GGA-PBEsol run on MgZnNF (space group P-6m2), (11-20) surface, 3.5 Å film finished: surface energy = 0.5 J/m2
r2SCAN meta-GGA run on rhombohedral B₂NP (space group R3m), neutral point defect v_B (next to 3 N and 1 P), 28 atoms per supercell, pure elements as reference (remark: doubtful: it includes the strain energy of another functional's geometry) finished: formation energy = 1.0 eV
r2SCAN+rVV10 run on TiNbMo2 (space group Imm2), (010) surface, 8.8 Å film finished: calculated band gap = 0.0 eV
GGA-PBEsol run on LiGaO2 (space group I41/amd), (001) surface, 6.4 Å film finished: mean distance to the nearest neighbour = 1.979 Å, distance between the film's outermost nuclei = 4.700 Å, shortest distance between two atoms = 1.918 Å